DFT results

| Formula | Symmetry | System | Method | Remark | Result |
|---|---|---|---|---|---|
| WPt2Cu | P4/mmm | - | DFT (LDA) | - | electronic density of states near the Fermi level (within about 0.2 eV) 0.450 states/eV per atom; mean Fermi velocity ⟨v_F⟩ 5.811 10⁵ m/s |
| K2Pd3Te4 | Fmmm | Br at the Te position (Br(Te)), 1 of 16 replaced | DFT-HSE06 | - | theoretical largest spacing between adjacent energy levels near the Fermi level 0.876 eV; theoretical occupied-unoccupied gap 0.000 eV |
| LiFePb2O6 | C2/c | - | DFT-PBEsol | not the ground state | net magnetization 0.49 μB per atom |
| ordered In0.875Ga0.125P | Fmm2 | neutral P antisite on the In site (P(In)) (site 2 of 3), relative to the pure elements, supercell of 32 atoms | r2SCAN+D3(BJ)-ATM | - | formation energy 2.77 eV |
| CdI2 | R-3m | 2D form, 3-layer stack | HISS | - | conduction band minimum below the vacuum level 3.61 eV |
| Ni5Si (010) surface | Cmmm | 10.2 Å thin film | DFT-PBEsol | doubtful | DOS spin polarization near E_F -28.15 % |
| Sc3Mn2PdGe3 (010) surface | Amm2 | 5.6 Å thin film | MACE-MPA-0 (machine-learned potential) | not the ground state | surface energy σ 1.58 J m-2 |
| Cs2SrCdCl6 | Fm-3m | neutral Cd-on-Sr antisite, 40-atom cell, from the pure elements | BLYP | doubtful: it includes the strain energy of another functional's geometry | formation energy 4.14 eV |
| Mn3CoSi | P2_13 | - | DFT-HSE06 | - | electronic density of states near the Fermi level (within about 0.4 eV) 0.278 states/eV per atom; DOS spin polarization near E_F 13.12 %; maximum atom-resolved spin moment 3.627 μ_B |
| Al4CO4 | Cmc2_1 | Cl at the C position (Cl(C)), 1 of 4 replaced | r2SCANh | - | theoretical occupied-unoccupied gap 1.607 eV; total spin magnetic moment of the cell 1 μ_B; maximum atom-resolved spin moment 0.116 μ_B |
| L10 VIr | - | Ru at the Ir position (Ru(Ir)), 1 of 16 replaced | DFT-r2SCAN | doubtful: the cells may differ in a second way, such as a distortion that only some of them made, so their differences needn't come from the stated change | doped-site bond distance d_avg, averaged over the 12 nearest neighbours 2.700 Å |
| ZrTi2TaGe2 | P4mm | neutral Ti vacancy, 24-atom cell | DFT-r2SCAN | - | electronic density of states near the Fermi level (within about 0.4 eV) 0.699 states/eV per atom |